Calculated properties

Q: What does r2SCAN give for 197Au Mössbauer spectroscopy of LiHfAu intermetallic (P4/nmm)?
A: The gold quadrupole splitting Δ is -1.57 mm/s, the V$_{zz}$ at the Au nucleus is -14.8 ×10²¹ V/m² and the EFG asymmetry parameter η at the Au site is 0.00.

Q: What does r2SCAN give for ScAu$_2$Zn intermetallic (P4/mmm)?
A: The modulus of the gold nuclear quadrupole coupling e²Qq/h is 100 MHz and the Au NQR frequency ν$_{NQR}$ (highest line) is 50.0 MHz.

Q: What does r²SCAN+rVV10 give for IrH$_2$F$_6$ (P2$_1$/c)?
A: The absolute local spin moment on Ir including SOC is 0.24 μ_B and the total spin magnetization with SOC is 0.23 μB per formula unit.

Q: What does r2SCAN give for calcium platinum germanide (CaPtGe$_2$) (Cmcm)?
A: The lowest plasmon frequency is 14.71 eV.

Q: What does HSE06+SOC give for KNbS2 (P63/mmc)?
A: The Seebeck coefficient along a at zero doping and T = 600 K is -196 uV/K and the Seebeck tensor component S$_{cc}$ at 600 K without doping is 373 uV/K.

Q: What does r²SCAN with HSE06 band edges give for germanium at the boron position (Ge$_{\mathrm{B}}$) in α-lithium orthoborate (in the growth that favours it most) (remark: further charges may be stable)?
A: The formation energy at the VBM for charge state +1 is -1.47 eV.

Q: What does r2SCAN give for BaPtZn$_3$ intermetallic (Cmcm)?
A: The V$_{zz}$ at the Pt nucleus is -10.6 ×10²¹ V/m² and the EFG asymmetry parameter η at the Pt site is 0.10.

Q: What does r2SCAN give for BaAuZn$_2$Sn intermetallic (I4mm)?
A: The V$_{zz}$ at the Au nucleus is -4.23 ×10²¹ V/m² and the EFG asymmetry parameter η at the Au site is 0.00.

Q: What does r²SCAN+rVV10 with HSE06 band edges give for the BaMg$_2$Bi$_2$ (0001)/AlSb (110) interface (remark: this method missed its lab check)?
A: The valence band offset ΔE$_v$ (positive if lower in AlSb) is 0.58 eV.

Task: estimate the r²SCAN with HSE06 band edges result for interstitial scandium (Sc$_{\mathrm{i}}$) in scandium molybdenum oxide (Sc$_6$MoO$_{12}$) (R$\bar{3}$) (in the growth that favours it most) (remark: further charges may be stable).
Answer: formation energy with the Fermi level at midgap 0.18 eV

Task: estimate the r²SCAN+U shifted to the HSE06 gap result for magnesium chromium oxide (Mg$_2$Cr$_2$O$_7$) (C2/m).
Answer: n(589 nm) 1.52

Q: What does r²SCAN+U give for lanthanum copper cobalt oxide (La$_2$CuCoO$_6$) (P2$_1$/c)?
A: The E$_{form}$ is -2.41 eV atom⁻¹.

Task: estimate the r²SCAN+rVV10 result for a rhombohedral BaTiO$_3$ (11$\bar{2}$0)/ZnCN$_2$ (110) junction.
Answer: interface dipole potential step ΔV -1.62 eV

Q: What does r²SCAN with HSE06 band edges give for antisite sulfur on the oxygen sublattice (S$_{\mathrm{O}}$) in Na$_2$Ba$_2$UO$_2$S$_4$ (P$\bar{1}$) (in the growth that favours it most)?
A: The formation energy with the Fermi level at midgap is 1.16 eV.

Q: What does r2SCAN give for PtAgZn$_2$ intermetallic (P4/mmm)?
A: The V$_{zz}$ at the Pt nucleus is 13.5 ×10²¹ V/m² and the EFG asymmetry parameter η at the Pt site is 0.00.

Task: estimate the r2SCAN result for palladium platinum fluoride (PdPt$_2$F$_9$) (C2).
Answer: net spin moment 0.08 μ_B/atom